Calculated properties

crystal & case & functional & remark & result \\
\hline
β-Si₃N₄(0001) (6.0 NH₂/nm², 6.0 NH/nm²) & surface N atom (bonded to 2 H and Si, and to Ta of the adsorbate; donating 2 H bonds to N; level with the adsorbate-free surface's top heavy atom) beside intact adsorbed TaF5, θ = 0.67 nm⁻² & r2SCAN+rVV10 & - & shortest bond length N-H 1.02 Å; longest bond length N-H 1.03 Å; bond length N-Si 1.79 Å; bond length N-Ta (to the adsorbate) 2.23 Å; shortest hydrogen-bond length from H to its acceptor (donated to N) 1.95 Å \\
α-cristobalite SiO2(101) with 4.9 single silanols per nm² & N atom (in C7H13HfN2; bonded to 2 H and Hf; accepting an H bond from O) of the adsorbed product of the step O-Hf(C5H5)(NMe2)2* + NH3 → O-Hf(C5H5)(NH2)(NMe2)* + HNMe2 (earlier: HfCp(NMe2)3 binds at O-H and loses NMe2 as HNMe2), coverage 0.61 per nm² & r2SCAN+rVV10 & the product may have lower forms & shortest bond length N-H 1.01 Å; longest bond length N-H 1.02 Å; bond length N-Hf 2.06 Å; hydrogen-bond length from H to its acceptor (accepted from O) 1.76 Å; height above the adsorbate-free surface's top heavy atom 1.7 Å \\